the protolytic elimination of HCl from MoClF3 + HF to form MoF4 in the gas phase was studied in PBE0-D3(BJ)//ωB97X-D3(BJ) (remark: the same calculation in ωB97M-V missed its lab check on transition metals' reaction enthalpies), where its reaction enthalpy ΔH_r (298 K) equals 20.5 kJ mol⁻¹.
Within harmonic transition-state theory on rev-vdW-DF2, the reaction SiI2N(C(CH3)(NCH3))(CH3)* → Me-amd* + SiI2* on Co/Si-terminated CoSi2(110) (Me-amd: N,N'-dimethylacetamidinate) (remark: this method missed its lab check on barriers; an adsorbate has partly split) is found to have a log10 of the reverse reaction rate per site in s⁻¹ at unit coverages and 300 °C of 5.8.
Within r2SCAN ΔSCF on r2SCAN+rVV10 geometries, a C atom (bonded to 3 H and N; one of 4 alike) of intact adsorbed SiMe2(NMe2)2 on amorphous HfO2 bearing 6.7 fluorine atoms per square nanometer (areal coverage of 0.84 per square nanometer) (remark: not checked against measurements; one small patch, and a learned potential made the glass; the surface is metastable, as it has a lower form) is found to have a C 1s core-level binding energy minus that of C bonded to 3 H and one N in SiMe2(NMe2)2(g) of 0.68 eV, a C 1s core-level shift in the initial-state approximation, referenced to C bonded to 3 H and N in gaseous Me2Si(NMe2)2 of 1.69 eV and a final-state screening contribution to the C 1s core-level shift vs C bound to 3 H and one N in gaseous bis(dimethylamino)dimethylsilane of -1.01 eV.
the reaction CH3CH2I* → C2H5* + I* on Ru(0001) precovered with 3.1 Me-amd per nm² (1.59 nm² cell, Me-amd: N,N'-dimethylacetamidinate) was studied in harmonic transition-state theory on RPBE//rev-vdW-DF2 (remark: any barrier to entering the layer is left out), where its log10 of the reactive sticking probability at 300 °C, assuming no blocking by the layer equals -20.1.
a single Co adatom on Cu(111) with Sb in a quarter of its top layer was studied in r2SCAN+rVV10 (remark: the added element's arrangement is assumed), where its nearest-neighbor Cu distance at the lowest-energy site equals 2.41 angstrom, its vertical adatom height in the most favourable adsorption site, referenced to the clean surface's outermost atom equals 1.08 angstrom, its Bader charge at the most stable site equals 0.29 e and its absolute Hirshfeld spin moment of the adatom at its most stable site equals 2.04 μ_B.
Within r2SCAN-D4/SMD//B3LYP-D4, aqueous OH⁻ etching of the Si-O bond of Si(OH)3-OH (explicit solvation by 6 further H2O, 1 mol dm⁻³ etchant, by an associative mechanism) (remark: this method missed its lab check) is found to have a ΔG(separated reactants → reactant complex) at 25 °C of -22.2 kJ mol⁻¹, a first transition-state free energy with respect to infinitely separated reactants (silicon–oxygen bond formation and hydrogen transfer, 25 °C) of 33.0 kJ mol⁻¹, a ΔG_IM relative to the sum of the isolated reactants (adduct intermediate, T = 25 °C) of 6.2 kJ mol⁻¹, a Gibbs free energy of TS2 (Si–O bond cleavage with H transfer) relative to the separated reactants at 25 °C of 36.3 kJ mol⁻¹ and a ΔG of the product complex vs. separated reactants (25 °C) of -22.6 kJ mol⁻¹.
Within r2SCAN ΔSCF on r2SCAN+rVV10 geometries, an O atom (in C4H8O; bonded to C, and to Ti of the surface; accepting an H bond from O) of reacted butanal (turned into C4H9O2 (with OH from the slab, on Ti)) on surface-hydroxylated anatase TiO2(001) (4.7 OH_t/nm²) (areal coverage of 0.78 per square nanometer) (remark: the real surface's full reconstruction is left out; other products may be lower) is found to have an E_B(O 1s) (adsorbate-free surface E_vac = 0, calibrated to one experimental line) of 536.83 eV, an O 1s CLS relative to the substrate component of 1.17 eV, an initial-state contribution to the substrate-referenced oxygen 1s binding-energy shift of 0.31 eV and a relaxation contribution to the O 1s chemical shift with respect to the substrate peak of 0.86 eV.
The reaction Si-H* + PO(OMe)3 → Si-PO(OMe)2* + MeOH (ligand exchange on a hydrogen-ended surface) on Si(100)-(2×1), with one H on each dimer atom (1.18 nm² cell) was studied in HSE06-D3(BJ)//r2SCAN+rVV10 (remark: its k-points omit Γ, so the gap may be too wide), where its position of the reacted slab's lowest empty electronic state relative to E_vac after release of any product gas equals -3.07 eV.